(101) surface of α-cristobalite SiO<sub>2</sub> with 4.9 Q³ silanols per nm², reaction O-SiH2(NEt2)* + H2O2 → O-SiH2(OOH)* + HNEt2 (co-reactant's ligand exchange; following O-H* + SiH2(NEt2)2 → O-SiH2(NEt2)* + HNEt2; the grafted Si is bonded to one O of the surface), periodic cell with a 1.63 nm² cross section by RPBE//r²SCAN+rVV10 (remark: not checked against measurements; other bonds change too) => ΔE from infinitely separated reactants to infinitely separated products -0.60 eV, net energy change for adsorption plus surface reaction, starting from separated reactants and excluding product desorption -0.66 eV, desorption energy of the gas-phase product 0.06 eV
CH<sub>2</sub>C(O)CHC(CH<sub>2</sub>)O* + O* → CH<sub>2</sub>C(O)CHC(CH)O* + OH* step on the (100) surface of Rh by optB88-vdW//rev-vdW-DF2 (remark: not checked against measurements) => reaction energy with each species adsorbed separately 0.25 eV